Computed values

1. rhombohedral VMgN₂ in R-3m, #166: r²SCAN atomic volume 9.1 Å3/atom